Computed values

According to PET-OMat-S (machine-learned potential), orthorhombic CaYCu2Ga4 intermetallic (Amm2) has a Voigt–Reuss–Hill shear modulus of 34.84 GPa, an isotropic Young's modulus in the Voigt–Reuss–Hill (VRH) scheme of 89.13 GPa, a Poisson's ratio from the Hill-averaged bulk and shear moduli of 0.279, a polycrystalline longitudinal sound velocity of 4.323 km s⁻¹, a polycrystalline transverse sound velocity of 2.394 km s⁻¹ and a Debye temperature from elastic constants of 301.5 K.

According to r2SCAN meta-GGA, tetragonal ZrAuLi intermetallic (I4mm) has a Voigt–Reuss–Hill shear modulus of 22.88 GPa, an isotropic Young's modulus in the Voigt–Reuss–Hill (VRH) scheme of 63.52 GPa, a stiffness matrix element C11 of 98.17 GPa, a stiffness matrix element C12 of 91.25 GPa, a stiffness matrix element C13 of 83.84 GPa and a stiffness matrix element C33 of 153.9 GPa.